Computed values

[HSE06 ΔSCF on r2SCAN+rVV10 geometries] clean α-Al2O3(0001) surface, surface Al atom (bonded to 6 O; 0.7 Å below the adsorbate-free surface's top heavy atom) beside reacted Cl2 (split into Cl (on O) and Cl (on Al)), adsorbed at a surface density of 0.73 × 10¹⁴ per cm² (remark: its lab check passed, but had no case like this; other products may be lower): Al 2p3/2 chemical shift referenced to the substrate's own Al 2p3/2 line = 0.08 eV